PBEsol run on AgAl (space group #59) finished: average DOS within approximately ±0.2 eV of the Fermi level = 0.225 states/eV per atom, mean Fermi speed = 9.408 10⁵ m/s
BLYP run on LiAg2Sn (space group #225), same cell size and shape as LiPd2Sn finished: average DOS within approximately ±0.2 eV of the Fermi level = 0.225 states/eV per atom, mean Fermi speed = 12.10 10⁵ m/s, GH = 21.33 GPa, VRH Young's modulus = 60.02 GPa, stiffness matrix element C11 = 117.5 GPa, stiffness matrix element C12 = 103.2 GPa